{"formula": "Ni5Al", "case": "(010) film, about 11 Å thick ({110} on the underlying cubic axes), with Cu for the outermost Ni", "xc": "hybrid DFT (HSE06)", "magnetic moment [Bohr magnetons per atom]": 0.32}
{"formula": "FeCoPd2(100) slab", "sg": "I4/mmm", "case": "thickness t = 7.5 Å", "xc": "DFT (PBEsol)", "magnetic moment [Bohr magnetons per atom]": 1.42}
{"formula": "TbTi2Ga4(101) slab", "sg": "I4/mmm", "case": "thickness t = 4.2 Å", "xc": "DFT (r2SCAN)", "magnetic moment [Bohr magnetons per atom]": 1.23}
{"formula": "CoPd3", "sg": "P63/mmc", "expt.": "CoPd3 (phase not stated): saturation moment per atom 0.85 μB (extrapolated to 0 K and infinite field, magnetic induction)", "xc": "DFT (r2SCAN)", "magnetic moment [Bohr magnetons per atom]": 0.78}
{"formula": "α-titanium trichloride", "xc": "DFT (LDA)", "magnetic moment [Bohr magnetons per atom]": 0.25}
{"formula": "NpBr3 (neptunium tribromide)", "sg": "P63/m", "case": "(0001) surface, thickness t = 8.7 Å", "xc": "PBEsol+SOC", "magnetic moment [Bohr magnetons per atom]": 0.92}
{"formula": "CoNi2Cu(100) slab", "sg": "I4/mmm", "case": "thickness t = 7.0 Å", "xc": "DFT (LDA)", "magnetic moment [Bohr magnetons per atom]": 0.71}
{"formula": "La2RuFeSi4", "sg": "Amm2", "case": "(010) surface, 10.5 Å film", "xc": "hybrid DFT (HSE06)", "magnetic moment [Bohr magnetons per atom]": 0.24}
{"formula": "VSe5", "sg": "Cmcm", "case": "sheet, 1 layer", "xc": "r2SCAN+D3(BJ)", "magnetic moment [Bohr magnetons per atom]": 0.17}
{"formula": "FeNb2O6 (iron(II) niobate)", "sg": "C2/m", "case": "(010) surface, thickness t = 5.6 Å", "xc": "DFT (PBEsol)", "magnetic moment [Bohr magnetons per atom]": 0.44}
{"formula": "Fe2Pd8Pt", "sg": "C2/m", "xc": "LDA+SOC", "magnetic moment [Bohr magnetons per atom]": 0.82}
{"formula": "Hf2VS3Se3", "sg": "Cm", "xc": "HSE12s", "magnetic moment [Bohr magnetons per atom]": 0.19}
{"formula": "BaSr2FeO5", "case": "(010)-oriented slab, thickness t ≈ 12 Å (ordered-cell indices), Se substitution at the outermost O sites", "xc": "vdW-DF-cx", "magnetic moment [Bohr magnetons per atom]": 0.43}
{"formula": "MnPt2Ni9", "case": "(0001)-oriented slab, roughly 12 Å in thickness, a {111} face of the cubic parent, outermost nickel substituted with cobalt", "xc": "DFT (r2SCAN)", "magnetic moment [Bohr magnetons per atom]": 1.25}
{"formula": "ZrNbMn2(110) slab", "sg": "Fm-3m", "case": "thickness t = 6.5 Å", "xc": "DFT (PBEsol)", "magnetic moment [Bohr magnetons per atom]": 0.63}
{"formula": "Pt2NiAg", "case": "(11-20)-oriented slab, thickness ≈ 8 Å, Au substituted for the outermost Ag", "xc": "HSE12", "magnetic moment [Bohr magnetons per atom]": 0.53}
{"formula": "GdNiAl(10-10) slab", "sg": "P-62m", "case": "thickness t = 17.7 Å", "xc": "DFT (r2SCAN)", "magnetic moment [Bohr magnetons per atom]": 2.50}
{"formula": "Co2PtNi2", "case": "(001) film, about 8 Å thick ({110} on the underlying tetragonal axes), with Fe for the outermost Co", "xc": "hybrid DFT (HSE06)", "magnetic moment [Bohr magnetons per atom]": 1.57}
{"formula": "Rh3Co4(11-20) slab", "sg": "R3m", "case": "thickness t = 5.2 Å", "xc": "DFT (r2SCAN)", "magnetic moment [Bohr magnetons per atom]": 1.61}
{"formula": "Cr5Rh", "sg": "P4/mmm", "xc": "DFT (r2SCAN)", "remark": "doubtful", "magnetic moment [Bohr magnetons per atom]": 0.53}
{"formula": "RhCo", "case": "(110) film, about 9 Å thick ({100} on the underlying cubic axes)", "xc": "DFT (PBEsol)", "magnetic moment [Bohr magnetons per atom]": 1.11}
{"formula": "Ru4IrRh3Co6", "sg": "Pm", "xc": "DFT (PBEsol)", "magnetic moment [Bohr magnetons per atom]": 0.78}
{"formula": "La3Mn2N5", "sg": "Immm", "xc": "DFT (LDA)", "remark": "not the ground state", "magnetic moment [Bohr magnetons per atom]": 0.43}
{"formula": "GdCuO2", "case": "(11-20)-oriented slab, thickness ≈ 7 Å, indices referred to the ordered cell", "xc": "DFT (PBEsol)", "magnetic moment [Bohr magnetons per atom]": 1.75}